DFT results

Task: estimate the PBEsol result for CaIr2Nb2 [I4/mmm, no. 139].
Answer: DOS within ~0.4 eV of EF 0.524 states/eV per atom

Q: What does r2SCAN give for a (100)-oriented La2Ni2Zn surface [Immm, no. 71] (t_film = 6.5 Å)?
A: The workfunction is 2.74 eV.

Q: What does HSE06+D3(BJ) give for an atomically thin sheet of GaNi3Te2 [P63/mmc, no. 194] (2-layer-thick film)?
A: The computed band-gap energy is 0.00 eV.

Task: estimate the r2SCAN result for a neutral Zn-site vacancy (site 2 of 4) in CoMgZn12 [C2/m, no. 12] (supercell size: 28 atoms).
Answer: DOS within ~0.4 eV of EF 0.297 states/eV per atom